Simulation summary

## slab of Si₀.₅Ge₀.₅(100)-(2×1) with one Cl at each end of every surface dimer, one impact of a neutral 50 eV Ar atom, incident along the normal, aimed at a point 0.1 Å from the middle of the widest gap between the top atoms, on a line that passes 1.85 Å from Ge 1.2 Å below the top and 0.23 Å from Ge 2.5 Å below the top, slab at 0 K, depths below the host's highest atom, negative above it
r²SCAN molecular dynamics results
remark: the slab is thin for this impact; one trajectory, not a mean
depth of the projectile (at 26.1 fs): -0.66 Å
depth of the projectile (at 30.4 fs): -0.01 Å
depth of the projectile (at 41.2 fs): 1.34 Å
depth of the projectile (at 88.1 fs): -0.32 Å
depth of the projectile (at 156.6 fs): -3.05 Å
depth of the projectile (at 201.6 fs): -4.84 Å

## Mn substituting for Cu at the (112)[1-10] symmetric tilt grain boundary in θ-CuAl2, 1.21 solute atoms per nm²
r²SCAN + Landauer transport results
remark: this method missed its lab check on pure metals' clean boundaries; may include another fault beside the boundary; a lower structure may exist; the functionals differ widely on the added resistance; what a magnetic solute adds depends strongly on the functional; the functionals differ on the solute's moment; may not be converged
specific resistance added to the clean boundary's: 0.143 fΩ m²
specific resistance: 0.730 fΩ m²
mean electron reflection probability: 42.1 %
Landauer conductance per area: 0.5762 ×10¹⁵ S/m²

## Nb₄NiSi (space group P4/mcc), r²SCAN geometry
HSE06 + Boltzmann transport with a constant mean free path results
remark: not checked against measurements
transverse orbital magnetoresistance Δρ/ρ (averaged over three axes, with field times mean free path at 100 T nm): 3.7 %
transverse orbital magnetoresistance Δρ/ρ (averaged over three axes, with field times mean free path at 1000 T nm): 79 %
longitudinal orbital magnetoresistance Δρ/ρ (averaged over three axes, with field times mean free path at 100 T nm): 1.5 %
longitudinal orbital magnetoresistance Δρ/ρ (averaged over three axes, with field times mean free path at 1000 T nm): 19 %

## Pca2₁ ZrO₂ with 6.25% Ba on cation sites, compensated by vacancies on 3.12% of O sites, (001) film, equibiaxial strain -2%, one SQS realization, cell contents Zr₃₀Ba₂O₆₂
DFT-PBEsol results
remark: not checked against measurements
computed band gap (counting any defect levels): 3.65 eV

## AlOF in the amorphous phase, reaction Al* + 3 F* + Zn(C2H5)2(g) → Al vacancy + AlF2(C2H5)(g) + ZnF(C2H5)(g) at a top Al atom (originally bonded to 4 F and 2 O), rebuilt surface, 1.39 nm² simulation cell
rev-vdW-DF2//r²SCAN+rVV10 results
remark: r2SCAN+rVV10 missed its lab check on which materials etch; one site of one small amorphous model
overall reaction energy per atom removed: 5.16 eV

## reaction RuCp2* + O* → Ru(Cp)* + cyclo[CH(O)CHCHCHCH]* on Ru(10-15)
rev-vdW-DF2 results
remark: this method puts whole depositions too far uphill
reaction energy (each species adsorbed separately): -0.33 eV

## zinc-blende GaAs (space group F4̄3m), Bi(Ga) defect, charge-neutral
r²SCAN + T-matrix results
remark: not checked against measurements
resonant phonon-scattering frequency: 1.2 THz

## pristine (101) face of TiO₂ in the anatase structure, ordered monolayer of the phosphonic acid C11H25O4P (R-PO(OH)2 → RPO3H* + H*, R = 11-hydroxyundecyl, H* on a surface anion), packing density 5.17 molecules/nm², 2 per supercell
rev-vdW-DF2 results
remark: this kind of calculation missed its lab check; such tilts were far too large; protons moved, so the layer isn't quite the equation's product
mean tilt of the tails from the surface normal: 24 degrees